* Zr2Cu2In (space group P42/mnm): r2SCAN meta-GGA bulk modulus K 123 GPa
* GdCu9In2 (space group P4/mbm): r2SCAN meta-GGA bulk modulus K 124 GPa
* orthorhombic Ti$_{4}$TcMn (space group No. 59): r2SCAN meta-GGA bulk modulus K 118 GPa
* trigonal BaSr$_{2}$O$_{3}$ (space group No. 164): r2SCAN meta-GGA bulk modulus K 86 GPa
* triclinic Na$_{4}$WO$_{5}$ (space group No. 2): r2SCAN+rVV10 bulk modulus K 74 GPa
* orthorhombic CaGa$_{2}$Se$_{4}$ (space group No. 66): r2SCAN meta-GGA bulk modulus K 37 GPa
* orthorhombic Ba$_{3}$HgIn (space group No. 26): r2SCAN+rVV10 bulk modulus K 19 GPa
* tetragonal Hf$_{2}$Te (space group No. 129): r2SCAN+rVV10 bulk modulus K 51 GPa
* hexagonal TlNi$_{3}$S$_{3}$ (space group No. 176): r2SCAN meta-GGA bulk modulus K 38 GPa
* Hf2N (space group Pnnm), no spin: r2SCAN meta-GGA bulk modulus K 200 GPa
* tetragonal Ir$_{5}$Sn$_{7}$ (space group No. 107): r2SCAN meta-GGA bulk modulus K 156 GPa
* cubic Mg$_{6}$VO$_{8}$ (space group No. 225): r2SCAN meta-GGA bulk modulus K 150 GPa